{"formula": "the gas-phase dissociative ionization e⁻ + i-C4H10 → tBu⁺ + H + 2 e⁻", "case": "parent molecule: isobutane", "xc": "r²SCAN-D4//ωB97X-D3(BJ)", "thermochemical threshold energy at 0 K [eV]": 10.56}
{"formula": "low quartz (SiO2)", "case": "complex formed by P incorporated on the Si sublattice and a Si vacancy, charge 0, spin 1/2, about C1 symmetry, nucleus: Si with 4 O at 1.61 to 1.62 Å, 3.11 Å from the atom with the most spin", "xc": "r²SCAN on HSE06 geometries", "remark": "the isotropic part lacks core polarization", "isotropic ²⁹Si hyperfine coupling a [MHz]": 0.05, "axial ²⁹Si hyperfine coupling b (A∥ = a + 2b) [MHz]": -0.41}
{"formula": "gas-phase reaction Ge(vinyl)Cl3 → GeHCl3 + C2H2", "xc": "PBE0-D3(BJ)", "remark": "not checked against measurements", "reaction enthalpy at 298 K [kJ/mol]": 199.8, "reaction entropy at 298 K and 1 bar [J/(mol K)]": 137}
{"formula": "gas-phase oxidative addition Ru(tmm)(CO)2 + HI → RuH(tmm)I(CO)2", "case": "tmm: trimethylenemethane", "xc": "transition-state theory with Eckart tunneling on ωB97M-V//ωB97X-D3(BJ)", "remark": "this method missed its lab check on rates; in ωB97M-V at 300 °C it's limited by the product's own Gibbs energy, so only an upper bound; a species has a lower, rearranged form; needs a change of spin, so may be far slower; overstated, as the saddle lies below the reactants; may be far slower at low pressure; a species is a high-lying triplet, not what would really form", "log10 of the rate constant in cm³ molecule⁻¹ s⁻¹ (100 °C, singlet path, high-pressure limit)": -17.2, "log10 of the rate constant in cm³ molecule⁻¹ s⁻¹ (200 °C, singlet path, high-pressure limit)": -16.0, "log10 of the rate constant in cm³ molecule⁻¹ s⁻¹ (300 °C, singlet path, high-pressure limit)": -15.2, "log10 of the rate constant in cm³ molecule⁻¹ s⁻¹ (400 °C, singlet path, high-pressure limit)": -14.7}
{"formula": "wurtzite GaN with 4.17% B on the cation sublattice", "case": "(0001) film at +3% biaxial strain, one quasi-random Ga46B2N48 cell", "xc": "r2SCAN meta-GGA", "remark": "not checked against measurements", "static permittivity perpendicular to c (at fixed strain)": 10.96, "static permittivity along c (at fixed strain)": 11.02}
{"formula": "N on O's site in amorphous InGaZnO4 of low density (4.75 g/cm³)", "case": "at an O site originally bonded to Ga at 1.84 Å, In at 2.04 Å, In at 2.11 Å, Fermi level at the conduction band minimum, against ½N2 and ½O2", "xc": "HSE06 hybrid DFT", "remark": "a learned potential made the glass; not checked against measurements, and a related check on crystals missed; one site in one model", "formation energy (charge +1) [eV]": 6.33, "formation energy (charge -1) [eV]": 4.05}
{"formula": "single-layer GaS stacked on polar single-layer CuInP2S6", "case": "√3×√3 on 1×1 cells, rotated by 30°, the polar layer strained to fit, the polar layer's dipole towards GaS, which lies on its side with the Cu", "xc": "HSE06-D3(BJ) on r²SCAN+rVV10 geometries", "remark": "not checked against measurements", "electrostatic potential step (vacuum above minus below) [V]": 0.584}
{"formula": "elementary step SiH2OH* → SiH2* + OH* over the Si termination of hexagonal MoSi2(10-11)", "xc": "harmonic transition-state theory on rev-vdW-DF2", "remark": "this method missed its lab check on barriers; the surface itself rearranges", "log10 of the forward rate constant in s⁻¹ (200 °C)": 11.3, "log10 of the forward rate constant in s⁻¹ (300 °C)": 11.7, "log10 of the forward rate constant in s⁻¹ (400 °C)": 12.0}
{"formula": "reaction Ni(PF3)4(g) + SiH3CH3(g) → NiSi(s) + 4 PF3(g) + H2(g) + CH4(g)", "xc": "optB88-vdW//rev-vdW-DF2", "remark": "this method missed its lab check, putting depositions too far uphill", "electronic reaction energy [eV]": 0.62, "reaction free energy with each gas at 1 bar (200 °C) [eV]": -2.31, "reaction free energy with each gas at 1 bar (300 °C) [eV]": -2.86, "reaction free energy with each gas at 1 bar (400 °C) [eV]": -3.41}
{"formula": "H-capped Si(100)-(2×1) dimer surface, one H per dimer atom, after F substitution of 1.7 H per square nanometre", "case": "1.18 nm² cell", "xc": "HSE06//r²SCAN+rVV10", "remark": "r2SCAN+rVV10 missed its lab check on level shifts", "highest occupied level of the slab's upper half (relative to vacuum) [eV]": -5.85, "lowest unoccupied level of the slab's upper half (relative to vacuum) [eV]": -4.03}
{"formula": "tetragonal (P42/nmc) ZrO2 doped with 6.25 at.% Si (cation basis)", "case": "clamped to the polar phase's (111) plane at +1% biaxial strain, in its own lowest orientation, one quasi-random Zr30Si2O64 cell", "xc": "r²SCAN+rVV10", "remark": "the tetragonal cell is distorted, and is tetragonal only on average", "mean Bader charge of Si [e]": 3.30, "mean Bader charge of Zr [e]": 2.69, "mean Bader charge of O [e]": -1.37}
{"formula": "3C-SiC", "case": "Au incorporated on the C sublattice, charge +3, no free-carrier scattering, 1e20 defects/cm³", "xc": "HSE06 (partly with r²SCAN force constants) + T-matrix and Boltzmann transport", "remark": "the same calculation in r2SCAN missed its lab check on dopants that give free carriers; the defect's scattering is probably a little low; from a small supercell, whose images affect the defect strongly", "lattice thermal conductivity at 300 K (free paths limited by boundaries to 20 nm) [W/(m K)]": 29.6, "lattice thermal conductivity at 300 K (free paths limited by boundaries to 100 nm) [W/(m K)]": 65.1, "lattice thermal conductivity at 300 K (free paths limited by boundaries to 1000 nm) [W/(m K)]": 108}
{"formula": "Ru2Al3", "sg": "I4/mmm", "case": "Al randomly substituted for Ru, 12.0 per 100 lattice sites, or 30% of the Ru sites, atoms at rest, averaged over directions", "xc": "r²SCAN + Kubo-Greenwood on PBEsol geometries", "remark": "not checked against measurements; the true value may be far higher, owing to localization", "residual resistivity [μΩ cm]": 354, "residual resistivity per defect concentration [μΩ cm per % of sites]": 30}
{"formula": "bare W(110) slab", "case": "reaction Mo(NMe2)4 → Mo(NMe2)3* + NMe2* (Mo(NMe2)4 = tetrakis(dimethylamido)molybdenum) at a full inhibitor layer of aniline (bound by aniline → C6H6N* + ½ H2; 2.0 per nm²), 1.48 nm² cell, gas at 10 Pa", "xc": "transition-state theory on optB88-vdW//r²SCAN+rVV10", "remark": "not checked against measurements; its electronic state is in doubt; with estimated vibrations", "log10 of the rate constant of the reaction from the adsorbed state in s⁻¹ (250 °C)": -11.7}
{"formula": "gas-phase reaction cyclo[CH2CH2CH2CH2CH2] → cyclo[CH2CH2CH2CHCH] + H2", "xc": "PBE0-D3(BJ)", "remark": "not checked against measurements", "reaction enthalpy at 298 K [kJ/mol]": 125.6, "reaction entropy at 298 K and 1 bar [J/(mol K)]": 135}
{"formula": "cleavage of the Ge-H bond in GeF3-H by aqueous F⁻", "case": "3 further explicit waters, etchant at 1 mol/L, associative path", "xc": "ωB97M-V/SMD//B3LYP-D4", "remark": "this method missed its lab check", "Gibbs energy of the reactant complex relative to the separated reactants (25 °C) [kJ/mol]": 32.9, "Gibbs energy of the intermediate relative to the separated reactants (adduct, 25 °C) [kJ/mol]": -16.1, "Gibbs energy of the second transition state relative to the separated reactants (Ge-F forms, Ge-H breaks and 3 H transfers, 25 °C) [kJ/mol]": 70.8, "Gibbs energy of the product complex relative to the separated reactants (25 °C) [kJ/mol]": -58.0}
{"formula": "beta-Si3N4", "case": "Ta incorporated on the Si sublattice, charge 0, spin 1/2, about Cs symmetry", "xc": "HSE06 hybrid DFT", "net spin on all the N atoms [electrons]": 0.24, "net spin on all the Si atoms [electrons]": 0.14, "net spin on all the Ta atoms [electrons]": 0.62}
{"formula": "aqueous [Fe(C5H9NO2)(OH)(H2O)4]²⁺", "case": "octahedral, sextet, ligand bound by 1 carboxyl O, protonated at amine N; ligand, in any protonation state: L-prolinate", "xc": "B3LYP-D4/C-PCM with 12 explicit outer waters", "mean bond length from Fe to the ligand's carboxyl O [Å]": 2.028, "mean bond length from Fe to hydroxide [Å]": 1.880, "mean bond length from Fe to water [Å]": 2.106, "number of hydrogen bonds donated to the outer waters": 9, "number of hydrogen bonds accepted from the outer waters": 4}
{"formula": "gaseous SiH2(NH2)2", "case": "name: diaminosilane", "xc": "ωB97X-D3(BJ)", "Hirshfeld charge on the Si atom [e]": 0.38, "Hirshfeld charge on each lone H on the central Si [e]": -0.09, "Hirshfeld charge on each amido ligand [e]": -0.10}
{"formula": "amorphous In-Ga-Zn oxide (In:Ga:Zn = 1:1:2)", "case": "H atom (neighbours Ga at 1.60 Å (which has 3 O), In at 2.10 Å (4 O); nearest O at 2.83 and 2.84 Å) at an O vacancy holding one H (charge +1; as H on metal; the missing O was bonded to 1 In, 1 Ga and 1 Zn; nearest metals Ga at 1.6 Å, In at 2.1 Å, Zn at 2.4 Å, Zn at 3.2 Å and Zn at 3.3 Å)", "xc": "LAK on r²SCAN geometries", "remark": "such values missed their lab check, which had only other elements; a learned potential made the glass", "quadrupole coupling C_Q of ²H [MHz]": 0.081, "field-gradient asymmetry η": 0.16}
{"formula": "gas-phase dissociative electron attachment e⁻ + Si(iPr)F2 → Si(iPr)F⁻ + F", "xc": "B2GP-PLYP-D3(BJ)//ωB97X-D3(BJ)", "remark": "not checked against measurements", "thermochemical threshold energy at 0 K [eV]": 4.74}
{"formula": "reaction Fe(PF3)(g) → Fe(g) + PF3(g)", "xc": "ωB97M-V//ωB97X-D3(BJ)", "remark": "not checked against measurements; a ground state's spin is unsure", "bond dissociation energy at 0 K [eV]": -0.23}
{"formula": "gas-phase dissociation InMeBr2⁻ → InMeBr⁻ + Br", "xc": "ωB97M-V//ωB97X-D3(BJ)", "remark": "not checked against measurements", "dissociation energy at 0 K [eV]": 2.88}
{"formula": "complex of one oxygen vacancy and 2 hydrogen atoms near the a-Al2O3/a-In3GaZn2O8 interface", "case": "0.4 Å into the amorphous In3GaZn2O8 from interface 1", "xc": "HSE06 hybrid DFT", "remark": "one site in one model; one charge is only metastable; the glass itself may hold the carrier; the passivant doesn't stay bonded at the defect; this method missed its lab check", "transition level above valence band of amorphous In3GaZn2O8 (+4/+2) [eV]": 2.31}
{"formula": "Ni_5 on single-layer MoS2", "case": "unreacted with the surface", "xc": "r²SCAN+rVV10", "remark": "this method missed its lab check", "energy of the heaped or upright form less the flat-lying form [eV]": 0.67}
{"formula": "gas-phase dissociation AcOtBu → (CH3)3COCO + CH3", "case": "parent molecule: tert-butyl acetate", "xc": "PBE0-D3(BJ)//ωB97X-D3(BJ)", "remark": "not checked against measurements", "bond dissociation energy at 0 K [eV]": 3.85}
{"formula": "the aqueous reaction HF + Si(NH2)3(OSiF3) → SiF4 + Si(OH)(NH2)3", "case": "undissociated molecules at 1 mol/L in pure water, no explicit solvent", "xc": "DLPNO-CCSD(T)/CBS//B3LYP-D4 plus ωB97M-V/SMD solvation", "remark": "checked against only a few measurements; the continuum hydrates HF too weakly", "Gibbs energy of reaction at 25 °C [kJ/mol]": -3.9}
{"formula": "O vacancy capturing one H in amorphous Ga-Zn-O (Ga:Zn = 2:1)", "case": "24 sampled sites that can trap electrons, Fermi level at the conduction band minimum", "xc": "HSE06 (relaxed in HSE06)", "remark": "a learned potential made the glass; not checked against measurements", "share of sites whose stable charge is +1 [%]": 75, "share of sites whose stable charge is -1 [%]": 25}
{"formula": "AlN", "case": "complex formed by B incorporated on the Al sublattice and Be incorporated on the Al sublattice, charge -1, C1 symmetry, atom: the defect's B, with 4 N as neighbours", "xc": "r2SCAN meta-GGA", "on-site force constant (stiffest axis, with all other atoms held) [eV/Å²]": 17.7, "on-site force constant (middle axis, with all other atoms held) [eV/Å²]": 15.1, "on-site force constant (softest axis, with all other atoms held) [eV/Å²]": 12.6}
{"formula": "molybdenum interstitial in amorphous GeSe2", "case": "mean over cells' lowest sites", "xc": "r²SCAN+rVV10 on r²SCAN geometries", "remark": "not checked against measurements; a learned potential made the glass; the guest binds to a flaw of the glass in some cells; charge or spin leaves the guest in some cells; inside a band", "transition level above valence band (+3/+2) [eV]": -0.61}
{"formula": "NbI5* + SiCl3* -> NbI4* + SiCl3I* on Si-terminated NbSi2 (10-12)", "xc": "harmonic transition-state theory on rev-vdW-DF2", "remark": "this method missed its lab check on barriers; the surface itself rearranges; further bonds break past the saddle", "log10 of the backward rate constant in s⁻¹ (300 °C, per site at unit coverages)": 8.3}
{"formula": "ZrO2 doped with 12.5% Nb (cation-site basis) in the polar orthorhombic Pca2_1 phase, with 3.12% cation vacancies (cation-site basis) as charge compensation", "case": "stress-free, one quasi-random Zr27Nb4O64 cell, uniform polarization reversal with the polar and spacer layers swapping roles", "xc": "r²SCAN+rVV10", "remark": "this method missed its lab check; real films switch at far lower fields", "intrinsic coercive field from the path's steepest slope (forward) [MV/cm]": 9.8, "intrinsic coercive field from the path's steepest slope (backward) [MV/cm]": 7.2}